* Ni₇As₂Te in I4/mmm, tetragonal: HSE06 density of states within about 0.2 eV of the Fermi level 0.416 states/eV per atom
* (001) Cu₂ZrTe₃ surface in C2/m, monoclinic, 7.1 Å thin film: BEEF-vdW density of states within about 0.2 eV of the Fermi level 0.123 states/eV per atom
* (110) Pt₃Ag₂ surface in I4/mmm, tetragonal, 5.9 Å thin film: PBEsol density of states within about 0.2 eV of the Fermi level 1.202 states/eV per atom
* ZrCo2Ni4, (101) film, about 11 Å thick (on the ordered crystal's own axes), with Pd for the outermost Ni: HSE06 density of states within about 0.2 eV of the Fermi level 0.388 states/eV per atom, spin polarisation near the Fermi level -25.82 %, largest spin moment on one atom 2.369 μB
* Y₃RhGa₃Sn₂, thin film exposing the (101̄0) face, about 12 Å thick, orientation given in the ordered crystal's axes, with lead in place of the outermost tin: HSE12s density of states within about 0.2 eV of the Fermi level 0.454 states/eV per atom
* MnNiSn in F4̄3m, cubic: MS-B86bl density of states within about 0.2 eV of the Fermi level 0.657 states/eV per atom, mean Fermi velocity 5.272 10⁵ m/s, spin polarisation near the Fermi level -18.81 %, largest spin moment on one atom 3.826 μB
* Ni3AgSn2Sb in Cm, (010) surface, 8.2 Å film: LDA density of states within about 0.2 eV of the Fermi level 0.679 states/eV per atom
* (0001) MnCo₃ surface in R3̄m, rhombohedral, 15.8 Å thin film: PBEsol (remark: doubtful) density of states within about 0.2 eV of the Fermi level 1.440 states/eV per atom, spin polarisation near the Fermi level 32.11 %
* (010) Pd₃Ge surface in Pnma, orthorhombic, 11.6 Å thin film: r2SCAN+SOC density of states within about 0.2 eV of the Fermi level 0.444 states/eV per atom
* HfWO4 in P4/nmm, (100) surface, 5.3 Å film: vdW-DF-cx (remark: doubtful: the cells may differ in a second way, such as a distortion that only some of them made, so their differences needn't come from the stated change) density of states within about 0.2 eV of the Fermi level 0.582 states/eV per atom
* Pt5Ag in Cmmm, (100) surface, 7.9 Å film: PBEsol density of states within about 0.2 eV of the Fermi level 1.354 states/eV per atom
* Mo₂N in Pmmn, orthorhombic: PBEsol density of states within about 0.2 eV of the Fermi level 0.369 states/eV per atom
* (100) TaRhNiCu surface in I4̄m2, tetragonal, 5.7 Å thin film: HSE06 density of states within about 0.2 eV of the Fermi level 0.647 states/eV per atom
* Mg2ScZn in I4/mmm: PBEsol density of states within about 0.2 eV of the Fermi level 0.447 states/eV per atom, shear modulus (Hill average) 35.24 GPa, Young's modulus (Hill average) 87.02 GPa, elastic constant C11 97.52 GPa, elastic constant C12 24.63 GPa, elastic constant C13 44.06 GPa
* MoZn3 in Pm-3m, (111) surface, 4.4 Å film: MS1 (remark: doubtful) density of states within about 0.2 eV of the Fermi level 0.808 states/eV per atom
* (010) Au₂GeBi₂ surface in P1̄, triclinic, 12.0 Å thin film: PBEsol density of states within about 0.2 eV of the Fermi level 0.466 states/eV per atom
* (112̄0) TiTaW surface in P3m1, trigonal, 4.5 Å thin film: r2SCAN+D3(BJ) density of states within about 0.2 eV of the Fermi level 1.501 states/eV per atom
* Sc5GaTe4 in I4/m: r2SCAN+SOC density of states within about 0.2 eV of the Fermi level 0.492 states/eV per atom
* Nb₂Cu, thin film exposing the (001) face, approximately 9 Å thick: PBEsol+SOC density of states within about 0.2 eV of the Fermi level 1.082 states/eV per atom
* ZrCrB in P4/nmm, (001) surface, 13.4 Å film: HSE06 density of states within about 0.2 eV of the Fermi level 0.386 states/eV per atom
* Ca2LaCu in P4mm, (110) surface, 5.1 Å film: HISS+SOC density of states within about 0.2 eV of the Fermi level 0.665 states/eV per atom
* Co5Pt6Cu, (010) film, about 11 Å thick ({110} on the underlying tetragonal axes), with Ir for the outermost Co: r2SCAN (remark: doubtful) density of states within about 0.2 eV of the Fermi level 0.929 states/eV per atom, spin polarisation near the Fermi level -10.59 %, largest spin moment on one atom 2.231 μB
* (100) MnAl₃ surface in P4₂/mnm, tetragonal, 6.2 Å thin film: r2SCAN+rVV10 density of states within about 0.2 eV of the Fermi level 0.444 states/eV per atom, spin polarisation near the Fermi level 15.71 %, largest spin moment on one atom 4.051 μB
* (010) Ba₄TeI₄ surface in C2/m, monoclinic, 7.3 Å thin film: BEEF-vdW density of states within about 0.2 eV of the Fermi level 0.829 states/eV per atom
* (112̄0) BaSrMgPd surface in R3m, rhombohedral, 11.4 Å thin film: r2SCAN density of states within about 0.2 eV of the Fermi level 0.657 states/eV per atom
* Ba₂Pt₆GaAs in R3̄m, rhombohedral: PBEsol density of states within about 0.2 eV of the Fermi level 0.437 states/eV per atom, shear modulus (Hill average) 28.90 GPa, Young's modulus (Hill average) 80.10 GPa, elastic constant C11 184.7 GPa, elastic constant C12 90.88 GPa, elastic constant C13 88.40 GPa
* MgLaRhGe₂ in I4̄m2, tetragonal: r2SCAN+SOC density of states within about 0.2 eV of the Fermi level 0.397 states/eV per atom
* (010) Pd₄CuSn surface in C2/m, monoclinic, 17.2 Å thin film: AM05 density of states within about 0.2 eV of the Fermi level 0.464 states/eV per atom
* Fe₆Co₅Ni, thin film exposing the (101̄0) face, approximately 10 Å thick, {211} in cubic notation, with molybdenum replacing the outermost iron: PBEsol (remark: doubtful: the cells may differ in a second way, such as a distortion that only some of them made, so their differences needn't come from the stated change) density of states within about 0.2 eV of the Fermi level 0.967 states/eV per atom, spin polarisation near the Fermi level -35.16 %
* Fe4Co in Fmmm, (010) surface, 5.9 Å film: HSE06 density of states within about 0.2 eV of the Fermi level 0.415 states/eV per atom, spin polarisation near the Fermi level -56.38 %, largest spin moment on one atom 3.163 μB
* SrPdZnGa₂ in I4̄m2, tetragonal: HISS density of states within about 0.2 eV of the Fermi level 0.422 states/eV per atom
* NiSi, thin film exposing the (001) face, approximately 11 Å thick: optB88-vdW density of states within about 0.2 eV of the Fermi level 0.390 states/eV per atom